Ge4S2SeTe (Pm); r²SCAN; hole mass (harmonic mean over directions) 0.362 m_e
BaSrHfTiO6 (F-43m); r²SCAN (remark: doubtful); hole mass (harmonic mean over directions) 1.223 m_e
ordered WSe1.5S0.5 (Cm), isolated sheet, 1 layer; PBE+D3(BJ); hole mass (harmonic mean over directions) 0.452 m_e
BiSbSeTe2 (R3m), isolated sheet, 2 layers; PBE+D3(BJ); hole mass (harmonic mean over directions) 0.274 m_e
WMoS3Se (Cm); LDA; hole mass (harmonic mean over directions) 0.742 m_e
β-vanadium(V) oxide, isolated sheet, 2 layers; optB88-vdW (remark: doubtful); hole mass (harmonic mean over directions) 3.531 m_e
CdZn5TeS2Se3 (Cm); LDA; hole mass (harmonic mean over directions) 0.246 m_e; energy of mixing from CdZn5S3Se3 and CdZn5Te3Se3 in the Cm structure 13.99 meV/atom
TiC2O6 (C222); LDA+U; hole mass (harmonic mean over directions) 1.997 m_e
ordered In0.25Ga0.75As (P-43m); r2SCAN+D3(BJ)-ATM; hole mass (harmonic mean over directions) 0.100 m_e
CsRbTl2BrCl5 (Imm2); GGA-PBEsol; hole mass (harmonic mean over directions) 0.556 m_e
ScSbSe2Te (R3m); PBE+D3(BJ) (remark: doubtful: the gap is so narrow that the bands may be inverted); hole mass (harmonic mean over directions) 0.188 m_e
WMoSSe3 (Cm), isolated sheet, 1 layer; PBE+D3(BJ); hole mass (harmonic mean over directions) 0.551 m_e
CsKAg2TiTe4 (Pma2); r²SCAN; hole mass (harmonic mean over directions) 0.440 m_e; energy of mixing from Cs2Ag2TiTe4 and K2Ag2TiTe4 in the P42/mcm structure 4.722 meV/atom
Bi2Sb2STeSe4 (Pm); PBE+D3(BJ) (remark: doubtful: the gap is so narrow that the bands may be inverted); hole mass (harmonic mean over directions) 0.158 m_e
otavite (cadmium carbonate); PBEsol+D3(BJ); hole mass (harmonic mean over directions) 1.619 m_e
Li2HgI4 (P-42m); PBE+D3(BJ); hole mass (harmonic mean over directions) 0.554 m_e; shear modulus (Hill average) 5.91 GPa; Young's modulus (Hill average) 15.79 GPa; elastic constant C11 20.09 GPa; elastic constant C12 12.67 GPa; elastic constant C13 14.53 GPa